{"formula": "4H-carborundum", "case": "Li_Si, 4H structure, k site of the Si sublattice, defect charge -3, 1e20 defects per cm³, phonon-carrier scattering excluded, isotropic average", "xc": "PBEsol (partly with r²SCAN force constants) + T-matrix and Boltzmann transport", "remark": "the same calculation in r2SCAN missed its lab check on dopants that give free carriers; the defect's scattering is probably a little low", "LTC at 300 K with the defect modelled solely by changes in interatomic force constants [W/m·K]": 228}